Simulation summary

Lu3O8 [P-62m] by TASK → density of states within about 0.4 eV of the Fermi energy 0.798 states/eV per atom